DFT results

[PET-MAD-S 1.6 (machine-learned potential)] Hf6ZrC7 in R-3m: incompressibility = 217 GPa
[PET-OMat-S (machine-learned potential)] WSiC2 in R3m: incompressibility = 216 GPa
[MACE-MPA-0 (machine-learned potential)] NbHf2VO8 in C222: incompressibility = 147 GPa
[MACE-MPA-0 (machine-learned potential)] CsK2Na in P4/mmm: incompressibility = 4 GPa
[PET-OMat-S (machine-learned potential)] Y2Sc3InN6 in C2/m: incompressibility = 171 GPa
[rVV10] TaNb3S8 in P-3m1: incompressibility = 46 GPa
[PBE+D3(BJ)] Bi2TeSe in P3m1: incompressibility = 42 GPa
[PET-OMat-S (machine-learned potential)] Al3GaSb4 in P-43m: incompressibility = 49 GPa
[PBEsol+D3(BJ)] MgZnO2 in P-4m2: incompressibility = 136 GPa
[r2SCAN meta-GGA] GaAlTeO6 in P-421m: incompressibility = 221 GPa
[MACE-MPA-0 (machine-learned potential)] Sn2GeSi in R3m: incompressibility = 49 GPa
[PET-OMat-S (machine-learned potential)] InGaNAs in P3m1: incompressibility = 79 GPa
[SevenNet-l3i5 (machine-learned potential)] Sc3CdC in Pm-3m: incompressibility = 91 GPa
[PET-OMat-S (machine-learned potential)] Zr2PdZn in P4/mmm: incompressibility = 115 GPa
[MACE-MPA-0 (machine-learned potential)] perovskite BaSnO3: incompressibility = 133 GPa; vs lab value: bulk modulus 146 GPa (cubic, ceramic)
[r²SCAN+D3(BJ)] WMoSSe3 in Pmn21: incompressibility = 54 GPa
[PET-OMAD-S (machine-learned potential)] AuCuSn2 in P3m1: incompressibility = 84 GPa
[DFT (PBEsol)] Cd2AsP3 in C2: incompressibility = 51 GPa
[PET-OMat-S (machine-learned potential)] BaSrCa8 in P4/m: incompressibility = 14 GPa
[DFT (PBEsol)] Sn3Ge5 in P-43m: incompressibility = 55 GPa
[PET-MAD-S 1.6+D3(BJ) (machine-learned potential)] Bi2Sb2Se3Te2S in Cm: incompressibility = 26 GPa
[PET-OMAD-S (machine-learned potential)] In2PAs in Pmn21: incompressibility = 59 GPa
[PET-OMAD-S (machine-learned potential)] HfTa2C3 in I4/mmm: incompressibility = 281 GPa
[EAM (force field)] FeCoPdNi in Pmmm: incompressibility = 155 GPa
[DFT (PBEsol)] SnGe2SeTe2 in P3m1: incompressibility = 45 GPa
[PET-OMat-S (machine-learned potential)] MgO in Fm-3m: incompressibility = 153 GPa; vs lab value: bulk modulus 163 GPa (periclase)
[DFT (PBE)] TaNbN in P4/nmm: incompressibility = 255 GPa
[MACE-MPA-0+D3(BJ) (machine-learned potential)] Sr2ZrSnO6 in C2/m: incompressibility = 152 GPa
[DFT (PBEsol)] Cu3Al2InO6 in C2/m: incompressibility = 164 GPa
[PET-OMAD-S (machine-learned potential)] TaV2Nb3N6 in P-62m: incompressibility = 304 GPa
[SevenNet-l3i5 (machine-learned potential)] CdZn4S4Te in R3m: incompressibility = 57 GPa
[PET-OMat-S (machine-learned potential)] In2GaBAlSb5 in C2: incompressibility = 47 GPa